Ag2 Hf1 In2 S8 Ti1 (P2221) by r2SCAN+rVV10 => ΔH_f -1.02 eV per atom
Cd6 Sb2 Te4 Zn1 (C2), (110)-oriented surface by r2SCAN+rVV10 (remark: may be polar) => surface energy 0.44 J m-2
C2 Ti1 Zr2 (P-3m1) by r2SCAN+rVV10 => ΔH_f -0.80 eV per atom
half-Heusler NbRuSb (F-43m) by r²SCAN => atomic volume 19.5 Å^3/atom
Bi1 Ru1 S1 (P213) by r²SCAN => atomic volume 19.4 Å^3/atom
Ag1 Cl6 Cs2 La1 (Fm-3m) by r2SCAN+rVV10 => magnetic moment 0.00 Bohr magnetons per atom
Pb1 Ta13 W6 (P4/mmm) by r2SCAN+rVV10 => G 64 GPa, Young's modulus 175 GPa
Mn3 N1 Zn2 (P4132) by r²SCAN => crystal density 7.19 g/cm³, decomposition energy (negative if stable) 30 meV per atom, cohesive energy per atom 3.19 eV per atom, Fermi-level density of states 0.45 per eV per atom
Au2 Ta3 W2 (I4/mmm) by r²SCAN => atomic volume 17.1 Å^3/atom
Pd7 Tl1 (P4/mmm), (112)-oriented surface by r²SCAN (remark: on (112), next to Pd) => r²SCAN barrier height E_b for dissociative chemisorption of gaseous H2O 0.74 eV, energy barrier for H2O dissociation from the molecularly adsorbed state (r²SCAN) 1.11 eV, E_TS for H2O dissociation in r2SCAN 0.74 eV, r2SCAN final-state (FS) energy of H2O split into neighbouring adsorbates 0.09 eV
N2 Ni1 O6 (P-1) by r2SCAN+U+rVV10 => incompressibility 19 GPa
CdGa15As15Po (Cm) by HSEsol => magnetic moment 0.00 Bohr magnetons per atom
O20 P4 Pb1 Pr6 (P-1) by HSE06 => atomic volume 14.0 Å^3/atom
Ni2 Si2 Ti1 (I4/mmm), (112)-oriented surface by r²SCAN => surface energy 1.97 J m-2
Al2 O4 Pb1 (Cmcm) by r²SCAN => ΔH_f -2.67 eV per atom
B2 C2 Ca1 (P4/mbm), (201)-oriented surface by r²SCAN => surface energy 1.42 J m-2
Ac2 O7 Th2 (Fd-3m), (111)-oriented surface by r2SCAN+rVV10 => surface energy 0.92 J m-2
Li2MgSiTe3Se (Cm) by r2SCAN+rVV10 => magnetic moment 0.00 Bohr magnetons per atom
BaAl2C2 (P-3m1) by r²SCAN => incompressibility 111 GPa
RhSiAsP (P21) by r²SCAN => crystal density 5.86 g/cm³, decomposition energy (negative if stable) 48 meV per atom, cohesive energy per atom 4.62 eV per atom
Ag1 Lu15 O56 Ti16 (C2/m) by r²SCAN => atomic volume 11.4 Å^3/atom
Hg1 Mg1 Te2 (R-3m), (01-12)-oriented surface by r2SCAN+rVV10 => surface energy 0.26 J m-2
Ba7 Hg1 O28 Sr6 (P-1), (011)-oriented surface by r²SCAN (remark: may be polar) => surface energy 0.57 J m-2
C5 Ge1 Si4 (P21) by r2SCAN+rVV10 => ΔH_f -0.19 eV per atom